DFT results

[r2SCAN+U+rVV10] Cl3CrRb in P-1: stiffness coefficient c45 = 0.3 GPa, stiffness coefficient c46 = -1.0 GPa, stiffness coefficient c56 = -3.6 GPa